oxygen vacancy near the interface between amorphous Al<sub>2</sub>O<sub>3</sub> and ZnO(11-20), 2.1 Å deep in the a-Al<sub>2</sub>O<sub>3</sub> layer measured from interface 1, bonded to 3 Al; DFT-HSE06 (remark: one site in one model; one charge is only metastable; not converged with the cell's size; a lower structure may be missing; this method missed its lab check); ε(+2/0) − E<sub>VBM</sub>, ZnO 3.88 eV; E<sub>c</sub> − E(+2/0), ZnO -1.36 eV; trap energy E<sub>T</sub> − E<sub>V</sub> for the +2/0 transition, with respect to the a-Al<sub>2</sub>O<sub>3</sub> valence band 3.75 eV; (+2/0) charge transition level below the CBM of amorphous Al<sub>2</sub>O<sub>3</sub> 1.69 eV